Calculated properties

With PBEsol+DMFT, we obtain for Z-phase TaCrN (P4/nmm) (+0.75% biaxial strain in the (001) plane) a theoretical VBM–CBM gap of 0.0 eV.
Calculations on Ag2 Hg1 S3 Se1 Sn1 (Cm) (+2% uniaxial strain along [010], other dimensions held) with HSE06 hybrid DFT yield a theoretical VBM–CBM gap of 0.9 eV.
With B1WC, we obtain for In5 P3 S3 (Pmm2) a theoretical VBM–CBM gap of 1.7 eV.
With HSE06 hybrid DFT, we obtain for the La-Ru-Ni compound LaRuNi (Imma) a theoretical VBM–CBM gap of 0.0 eV.